First-principles data

Crystal	Case	Functional	Remark	Quadrupole coupling C_Q of ¹⁷O [MHz]
a-InGaZnO4 at a low density of 4.75 g/cm³	O atom (bonded to 2 In and 1 Ga; 4.00 Å from the defect) at an O vacancy (charge 0; the missing O was bonded to 1 In and 2 Ga; nearest metals Ga at 1.5 Å, In at 1.9 Å, Ga at 2.7 Å, Zn at 3.2 Å and Zn at 3.3 Å)	HSE06 on r2SCAN geometries	such values missed their lab check; a learned potential made the glass	4.42